Benchmark for AuAl (P21/m)

Band gap. Calculations give 0.00 eV with HISS, 0.00 eV with DFT (PBE), 0.00 eV with optB88-vdW, 0.00 eV with DFT (PBEsol), 0.00 eV with PBE+D4, 0.00 eV with SCAN, 0.00 eV with PBE+D3(BJ), 0.00 eV with hybrid DFT (HSE06), 0.00 eV with OFR2, 0.00 eV with DFT (LDA), 0.00 eV with rev-vdW-DF2, 0.00 eV with r²SCAN-L, 0.00 eV with mBEEF and 0.00 eV with DFT (r2SCAN). Measurements give 0 eV (monoclinic B31, metallic, no gap).

Resistivity at 300 K. Calculations give 10.69 μΩ cm with DFT (PBEsol). Measurements give 12.4 μΩ cm (monoclinic B31).

Density. Calculations give 10.88 g/cm³ with DFT (r2SCAN), 10.48 g/cm³ with DFT (PBE) and 11.02 g/cm³ with DFT (PBEsol). Experiment gives 10.7 g/cm³ (monoclinic B31) and 11 g/cm³ (distorted MnP (B31) type, X-ray density, Guinier X-ray diffraction).